Task: estimate the optB88-vdW//r2SCAN+rVV10 result for the reaction MoOF4 → MoF4* + O* on bare W(110) (1.13 nm² cell) (remark: r2SCAN+rVV10 missed its lab check on barriers; a higher saddle may lie on the way).
Answer: ΔE_TS (vs. separated reactants) -3.64 eV and largest barrier from a minimum on the path itself 0.11 eV

Task: estimate the PBE0-D3(BJ) on r2SCAN+rVV10 geometries result for the reaction In-O + H2O → In-OH + H-O of one molecule with one In-O bond in non-crystalline InGaZnO₄ (at one 2.27 Å bond picked as typical, with the attacked In bonded to 6 O, and the leaving O to 2 Ga, 1 Zn and 1 In at angles of 95°, 96° and 96° to the bond) (remark: barely checked against measurements; a learned potential made the glass; other bonds change too; probably about 0.2 eV too low, to judge by coupled cluster on molecules; the search is unsure in glasses with a metal; the attacked bond doesn't fully break; a higher saddle may lie on the way).
Answer: saddle-point energy (isolated molecule + pristine glass taken as zero) 1.40 eV

Task: estimate the r2SCAN+rVV10 result for the reaction AlMe3 → AlMe2* + Me* (AlMe3 = trimethylaluminium) at a full inhibitor layer of butanethiol (bound by BuSH → C4H9S* + ½ H2; 5.7 per nm²), less one molecule per cell, on Ru(0001) (clean surface) (1.57 nm² supercell) (remark: not checked against measurements; the top may be a constrained point on the way into the layer).
Answer: ΔE_TS (vs. separated reactants) -0.34 eV

Q: What does r2SCAN+rVV10 give for the reaction O-[C4H12NSi]* + MoOCl4 → O-MoOCl3* + [C4H12NSi]Cl at a full inhibitor layer of bis(dimethylamino)dimethylsilane (bound by SiMe2(NMe2)2 + H* → SiC4H12N* + C2H7N; 1.8 per nm²), less one molecule per cell, on amorphous Al₂O₃ surface with an OH density of 7.2 nm⁻² (1.11 nm² supercell) (remark: not checked against measurements; an unconfirmed saddle; one patch of a glass that a learned potential made; other bonds change too; the slab has a lower form)?
A: The ΔE_TS (vs. separated reactants) is -0.65 eV and the activation barrier from the adsorbed state is 0.41 eV.

Task: estimate the rev-vdW-DF2//r2SCAN+rVV10 result for the reaction [C5HF6O2]* + HfCp(NMe2)3 → NMe2* + [C5HF6O2]Hf(C5H5)(NMe2)2* (HfCp(NMe2)3 = (cyclopentadienyl)tris(dimethylamido)hafnium) at a full inhibitor layer of hexafluoroacetylacetone (enol) (bound by Hhfac → C5HO2F6* + ½ H2; 2.7 per nm²), less one molecule per cell, on Cu(111) (clean surface) (1.48 nm² supercell) (remark: not checked against measurements).
Answer: ΔE_TS (vs. separated reactants) 0.80 eV, activation barrier from the adsorbed state 1.71 eV and ΔE_rxn (separated reactants → adsorbed products) 0.11 eV

Q: What does rev-vdW-DF2//r2SCAN+rVV10 give for the reaction Ru(tmm)(CO)3 → Ru(tmm)(CO)2* + CO* (Ru(tmm)(CO)3 = tricarbonyl(trimethylenemethane)ruthenium) at a full inhibitor layer of aniline (bound by aniline → C6H6N* + ½ H2; 2.6 per nm²) on bare Mo(110) (1.54 nm² cell) (remark: not checked against measurements; from a constrained structure, not a true saddle; the inhibitors move aside, over an unknown barrier; the top may be a constrained point on the way into the layer)?
A: The ΔE_TS (vs. separated reactants) is 0.89 eV, the activation barrier from the adsorbed state is 1.32 eV and the ΔE_TS, inhibited minus uninhibited surface, each at its best site is 5.64 eV.

Task: estimate the r2SCAN+rVV10 result for the reaction O-H* + RuO4 → O-RuO3(OH)* at a full inhibitor layer of CF3COOH (bound by CF3COOH + OH* → C2O2F3* + H2O; 3.4 per nm²), less one molecule per cell, on amorphous SiO₂ surface with an OH density of 4.1 nm⁻² (1.45 nm² supercell) (remark: not checked against measurements; one patch of a glass that a learned potential made; the slab has a lower form).
Answer: ΔE_TS (vs. separated reactants) 0.76 eV, activation barrier from the adsorbed state 1.29 eV, ΔE_TS, inhibited minus uninhibited surface, each at its best site 0.13 eV and ΔE_rxn (separated reactants → adsorbed products) 0.59 eV

Q: What does r2SCAN+rVV10 give for the reaction N-H* + HfCp2Me2 → N-Hf(C5H5)2Me* + CH4 (HfCp2Me2 = bis(cyclopentadienyl)dimethylhafnium) at a full inhibitor layer of acetylacetone (enol) (bound by Hacac + NH2* → C5H7O2* + NH3; 3.4 per nm²), less one molecule per cell, on amorphous Si₃N₄ film surface with NH₂ and NH site densities of 4.3 and 4.3 nm⁻², respectively (1.16 nm² supercell) (remark: not checked against measurements; its edge-sharing tetrahedra may be unusually reactive; one patch of a glass that a learned potential made; the slab has a lower form)?
A: The ΔE_TS (vs. separated reactants) is 1.91 eV, the activation barrier from the adsorbed state is 2.72 eV, the ΔE_TS, inhibited minus uninhibited surface, each at its best site is 1.84 eV, the ΔE_rxn (separated reactants → adsorbed products) is 0.42 eV and the reaction energy including product desorption, relative to the separated reactants is -0.48 eV.

Task: estimate the rev-vdW-DF2//r2SCAN+rVV10 result for the reaction O-[C6H11]* + Ru(EtCp)2 → O-Ru(EtCp)* + [C6H11]EtCp (Ru(EtCp)2 = bis(ethylcyclopentadienyl)ruthenium) at a full inhibitor layer of 3-hexyne (bound by hexyne + H* → C6H11*; 2.7 per nm²), less one molecule per cell, on amorphous TiO₂ surface with an OH density of 4.1 nm⁻² (1.46 nm² supercell) (remark: not checked against measurements; an unconfirmed saddle; one patch of a glass that a learned potential made).
Answer: ΔE_TS (vs. separated reactants) 1.25 eV and activation barrier from the adsorbed state 2.20 eV

Task: estimate the r2SCAN+rVV10 result for the reaction Si-O + HF → Si-F + H-O of one molecule with one Si-O bond in amorphous SiOCN with 11% H (modelled as Si40O40N18C10H14) (at one 1.62 Å bond picked as typical, with the attacked Si bonded to 3 O and 1 N, and the leaving O to 2 Si at an angle of 120° to the bond) (remark: barely checked against measurements; the glass is a bond-switching model; probably about 0.2 eV too low, to judge by coupled cluster on molecules; the attacked bond doesn't fully break; a higher saddle may lie on the way).
Answer: saddle-point energy (isolated molecule + pristine glass taken as zero) 1.06 eV and activation energy E_a from the lowest-energy pre-reaction state at the bond 1.55 eV

Q: What does ωB97M-V//r2SCAN+rVV10 give for the reaction O-H* + Ru(EtCp)2 → O-Ru(EtCp)* + EtCpH (Ru(EtCp)2 = bis(ethylcyclopentadienyl)ruthenium) at a full inhibitor layer of butanethiol (bound by BuSH + OH* → C4H9S* + H2O; 3.3 per nm²) on amorphous HfO₂ surface with an OH density of 6.7 nm⁻² (1.19 nm² supercell) (remark: not checked against measurements; from a constrained structure, not a true saddle; one patch of a glass that a learned potential made)?
A: The ΔE_TS (vs. separated reactants) is 0.81 eV, the activation barrier from the adsorbed state is 1.78 eV and the ΔE_TS, inhibited minus uninhibited surface, each at its best site is -0.10 eV.

Q: What does r2SCAN+rVV10 give for the reaction Si-C + HBr → Si-Br + H-C of one molecule with one Si-C bond in hydrogenated amorphous silicon carbonitride (a-SiCN:H, 39 at.% H, Si₃₆N₂₂C₂₈H₅₄ cell) (attack on Si bonded to 1 N and 3 C, cleaving one typical 1.87 Å bond to C that carries 2 H and 2 Si, at 105°, 113° and 117° to that bond) (remark: barely checked against measurements; the glass is a bond-switching model; other bonds change too; probably about 0.2 eV too low, to judge by coupled cluster on molecules; the highest of 2 saddles)?
A: The saddle-point energy (isolated molecule + pristine glass taken as zero) is 1.93 eV and the activation energy E_a from the lowest-energy pre-reaction state at the bond is 2.37 eV.

Task: estimate the optB88-vdW//r2SCAN+rVV10 result for the reaction [C6H13S]* + Ru(tmm)(CO)3 → [C6H13S]Ru(tmm)(CO)2* + CO (Ru(tmm)(CO)3 = tricarbonyl(trimethylenemethane)ruthenium) at a full inhibitor layer of hexanethiol (bound by HexSH → C6H13S* + ½ H2; 5.6 per nm²), less one molecule per cell, on pristine TiN(100) (1.78 nm² supercell) (remark: not checked against measurements; a higher saddle may lie on the way; an unconfirmed saddle; other bonds change too).
Answer: ΔE_TS (vs. separated reactants) 2.34 eV

Task: estimate the r2SCAN+rVV10 result for the reaction Ru(tmm)(CO)3 → Ru(tmm)(CO)2* + CO (Ru(tmm)(CO)3 = tricarbonyl(trimethylenemethane)ruthenium) at a full inhibitor layer of acetic acid (bound by AcOH + OH* → C2H3O2* + H2O; 4.1 per nm²) on amorphous MoO3 with 4.1 OH per nm² (a model of molybdenum's native oxide) (1.46 nm² cell) (remark: not checked against measurements; from a constrained structure, not a true saddle; one patch of a glass that a learned potential made; the reference layer relaxed to a lower form).
Answer: ΔE_TS (vs. separated reactants) 1.20 eV and ΔE_TS, inhibited minus uninhibited surface, each at its best site 0.05 eV

Q: What does HSE06-D3(BJ)//r2SCAN+rVV10 give for the reaction O-[C6H11]* + Ru(EtCp)2 → O-Ru(EtCp)* + [C6H11]EtCp* (Ru(EtCp)2 = bis(ethylcyclopentadienyl)ruthenium) at a full inhibitor layer of 3-hexyne (bound by hexyne + H* → C6H11*; 3.0 per nm²) on hydroxylated m-ZrO₂(1̄11) with 4.5 bridging OH/nm² (1.33 nm² supercell) (remark: not checked against measurements; from a constrained structure, not a true saddle)?
A: The ΔE_TS (vs. separated reactants) is 7.85 eV and the activation barrier from the adsorbed state is 8.55 eV.

Q: What does r2SCAN+rVV10 give for the reaction Ru(cymene)(chd) → Ru(chd)* + cymene* (Ru(cymene)(chd) = (1,3-cyclohexadiene)(p-cymene)ruthenium) on bare C54-TiSi2(001) (1.57 nm² cell) (remark: this method missed its lab check on barriers; a higher saddle may lie on the way; a lower path may exist; other bonds change too; the saddle covers only part of the step; the saddle may be that of another motion; the slab has a lower form)?
A: The ΔE_TS (vs. separated reactants) is -2.11 eV.

Q: What does r2SCAN on r2SCAN+rVV10 geometries give for the reaction Si-H + NH3 → Si-NH2 + H2 of one molecule with one Si-H bond in hydrogenated amorphous silicon carbonitride (SiCN:H) with 21% H (modelled as Si46N32C26H28) (at one 1.49 Å bond picked for a low transition state, with the attacked Si bonded to 1 H and 3 C, and the leaving H to 1 Si) (remark: barely checked against measurements; the glass is a bond-switching model; other bonds change too; this glass's gap and easiest reactions may be those of defects; probably about 0.2 eV too low, to judge by coupled cluster on molecules; the highest of 2 saddles)?
A: The saddle-point energy (isolated molecule + pristine glass taken as zero) is 1.18 eV and the activation energy E_a from the lowest-energy pre-reaction state at the bond is 1.32 eV.

Q: What does PBE0-D3(BJ) on r2SCAN+rVV10 geometries give for the reaction Si-CH3 + H2O → Si-OH + CH4 of one molecule with one Si-CH3 bond in porous organosilicate glass (SiCOH) with two methyl groups to three Si (modelled as Si27C18O45H54) (at one 1.84 Å bond picked as typical, with the attacked Si bonded to 3 O and 1 C, and the leaving C to 3 H and 1 Si at angles of 111°, 111° and 111° to the bond) (remark: barely checked against measurements; the glass is a bond-switching model; probably about 0.2 eV too low, to judge by coupled cluster on molecules)?
A: The saddle-point energy (isolated molecule + pristine glass taken as zero) is 1.97 eV and the activation energy E_a from the lowest-energy pre-reaction state at the bond is 2.38 eV.

Q: What does PBE0-D3(BJ) on r2SCAN+rVV10 geometries give for the reaction Si-O + NH3 → Si-NH2 + H-O of one molecule with one Si-O bond in non-crystalline Si₂N₂O (for one representative 1.64 Å Si–O bond, attacked Si coordinated by 1 O and 3 N, leaving O by 2 Si, Si–O–Si angle 114°) (remark: barely checked against measurements; a learned potential made the glass; probably about 0.2 eV too low, to judge by coupled cluster on molecules; the attacked bond doesn't fully break)?
A: The saddle-point energy (isolated molecule + pristine glass taken as zero) is 2.74 eV.

Task: estimate the HSE06-D3(BJ)//r2SCAN+rVV10 result for the reaction Ru(tmm)(CO)3 → Ru(tmm)(CO)2* + CO (Ru(tmm)(CO)3 = tricarbonyl(trimethylenemethane)ruthenium) at a full inhibitor layer of acetic acid (bound by AcOH + OH* → C2H3O2* + H2O; 3.4 per nm²) on amorphous WO3 with 4.1 OH per nm² (a model of tungsten's native oxide) (1.46 nm² cell) (remark: not checked against measurements; from a constrained structure, not a true saddle; one patch of a glass that a learned potential made).
Answer: ΔE_TS (vs. separated reactants) 0.96 eV, activation barrier from the adsorbed state 1.83 eV and ΔE_TS, inhibited minus uninhibited surface, each at its best site -0.09 eV

Task: estimate the r2SCAN on r2SCAN+rVV10 geometries result for the reaction Si-F + HBr → Si-Br + HF of one molecule with one Si-F bond in fluorinated silicate glass (SiOF) containing 7 at.% F (Si₃₆F₈O₆₈ cell) (average of 3 typical bonds) (remark: barely checked against measurements; the glass is a bond-switching model; probably about 0.2 eV too low, to judge by coupled cluster on molecules).
Answer: saddle-point energy (isolated molecule + pristine glass taken as zero) 1.95 eV and activation energy E_a from the lowest-energy pre-reaction state at the bond 1.97 eV

Q: What does r2SCAN+rVV10 give for the reaction MoOF4 → MoOF3* + F* on Cu₂O(100) model of the Cu native oxide, with 5.6 bridging OH sites per nm² (1.43 nm² supercell) (remark: this method missed its lab check on barriers; a lower path may exist)?
A: The ΔE_TS (vs. separated reactants) is -0.82 eV.

Task: estimate the r2SCAN+rVV10 result for the reaction Si-CH3 + H2O → Si-OH + CH4 of one molecule with one Si-CH3 bond in OSG network (SiCOH) of composition Si₃₀C₁₀O₅₅H₃₀ with a third as many CH3 groups as silicon atoms (at one 1.83 Å bond picked as typical, with the attacked Si bonded to O at 1.61, O at 1.63, O at 1.65 and C at 1.83 Å, and the leaving C to 3 H and 1 Si at angles of 110°, 111° and 112° to the bond) (remark: barely checked against measurements; the glass is a bond-switching model; probably about 0.2 eV too low, to judge by coupled cluster on molecules).
Answer: saddle-point energy (isolated molecule + pristine glass taken as zero) 1.70 eV and activation energy E_a from the lowest-energy pre-reaction state at the bond 2.14 eV

Q: What does r2SCAN on r2SCAN+rVV10 geometries give for the reaction Ge-S + HF → Ge-F + H-S of one molecule with one Ge-S bond in amorphous GeS2 (at one 2.35 Å bond picked for a low transition state, with the attacked Ge bonded to 2 S, and the leaving S to 2 Ge at an angle of 83° to the bond) (remark: barely checked against measurements; a learned potential made the glass; probably about 0.2 eV too low, to judge by coupled cluster on molecules; the attacked bond doesn't fully break)?
A: The saddle-point energy (isolated molecule + pristine glass taken as zero) is 0.15 eV and the activation energy E_a from the lowest-energy pre-reaction state at the bond is 0.31 eV.